DFT results

* Ag3Pt in Pm-3m, cubic, substitutional nickel impurity at the silver site (Ni(Ag)), 1 of 24 replaced: HSE06 hybrid DFT density of states within about 0.4 eV of the Fermi level 0.237 states/eV per atom, spin polarisation near the Fermi level -2.94 %, net spin moment of the cell 1.141 μB, largest spin moment on one atom 1.012 μB
* Al2InP2As in Imm2, orthorhombic: HSE06 hybrid DFT lattice constant a 4.005 Å, lattice constant b 4.021 Å, lattice constant c 17.06 Å, density 3.694 g/cm³, mean distance to the nearest neighbour 2.427 Å, mean distance from Al to its 4 nearest neighbours 2.410 Å